First-principles data

Formula, Space group, System, Method, Result
LuLaIr6B4, P6/mmm, +3% uniaxial strain along [0001], SCAN, density of electronic states g(E) within roughly 0.4 eV on either side of the Fermi level 0.351 states/eV per atom
CdSe₂Sn₂Te, C2, "C2 ordering, 50% unlike pairs", rev-vdW-DF2, density of electronic states g(E) within roughly 0.4 eV on either side of the Fermi level 0.128 states/eV per atom; largest normal-mode wavenumber at the simulation cell's Brillouin-zone center 134.5 cm-1; relative energy E_rel (reference: Imm2 ordering) -1.250 meV/atom
La₅Si₃, I4/mcm, -, AM05, density of electronic states g(E) within roughly 0.4 eV on either side of the Fermi level 0.937 states/eV per atom
beta-pyrochlore CsO₆Os₂, -, under biaxial strain of -3% in the (001) plane, DFT-PBEsol, density of electronic states g(E) within roughly 0.4 eV on either side of the Fermi level 0.568 states/eV per atom; E_strained − E_unstrained 23.13 meV/atom; average in-plane stress (tensile positive) -8.654 GPa
Ta2WRu9, P4/mmm, +1% biaxial strain in the (001) plane, WC, density of electronic states g(E) within roughly 0.4 eV on either side of the Fermi level 1.026 states/eV per atom
Si₈TaTi₆Zr, Pmm2, -, DFT-PBE, density of electronic states g(E) within roughly 0.4 eV on either side of the Fermi level 0.595 states/eV per atom
CaMn₄O₈, R-3m, under biaxial strain of -0.5% in the (0001) plane, DFT-PBEsol, density of electronic states g(E) within roughly 0.4 eV on either side of the Fermi level 0.382 states/eV per atom; spin polarization around the Fermi energy -98.98 %; maximum atom-resolved spin moment 2.116 μB; E_strained − E_unstrained 0.640 meV/atom; average in-plane stress (tensile positive) -1.651 GPa
Co₂NiSi₆, Cmcm, -, DFT-PBEsol, density of electronic states g(E) within roughly 0.4 eV on either side of the Fermi level 0.268 states/eV per atom